Compound, Theory, E_rel (start = 0) [eV]
"Si: silicon with 1 In and 2 Si added, in charge state +2, structure dcfeae", PBEsol, -0.41